| Crystal | Method | Remark | High-frequency dielectric constant ε∞ | Relative permittivity εr (static) |
|---|---|---|---|---|
| a-PbO-Bi2O3-Al2O3-SiO2 (molar ratio 20.3:5.2:4.9:69.6) | r2SCAN+rVV10 | a learned potential made the glass | 2.86 | 8.30 |
| a-Si0.79Ti0.16Mg0.05Ox | r2SCAN+rVV10 | a learned potential made the glass | 2.38 | 4.76 |
| amorphous Ti23Ta22Te55 oxide | r2SCAN+rVV10 | a learned potential made the glass | 4.71 | 23.8 |
| amorphous Sn52Ga24Zn24 oxide | r2SCAN+rVV10 | a learned potential made the glass | 4.14 | 14.1 |
| amorphous hafnium aluminum oxynitride (Hf0.51Al0.49O1.411N0.23) | r2SCAN+rVV10 | a learned potential made the glass | 4.03 | 15.2 |
| amorphous hafnium silicon oxynitride (Hf0.6Si0.4O0.8N0.8) | r2SCAN+rVV10 | a learned potential made the glass | 4.77 | 16.2 |
| amorphous La72Al28 oxide | r2SCAN+rVV10 | a learned potential made the glass | 3.91 | 22.8 |
| a-Si0.61B0.28Al0.11Ox | r2SCAN+rVV10 | a learned potential made the glass; the cells have voids | 2.24 | 4.27 |